When the Frank partial of interstitial type in GaSb (space group F-43m, no. 216) (1/3⟨111⟩ partial dislocation, line along ⟨110⟩, fault in the (111) plane, core configuration of lowest energy found, periodic dipoles with 22 Å between cores) is calculated with r²SCAN (remark: not checked against measurements; the cell has little or no gap, so it may not be converged), the shortest Ga–Sb bond in the Ga dislocation core is 2.57 Å, the d_max(Ga–Sb) at the Ga core is 2.86 Å, the shortest Ga–Ga bond in the Ga dislocation core is 2.52 Å and the max. Ga-Ga bond length, Ga core is 2.63 Å.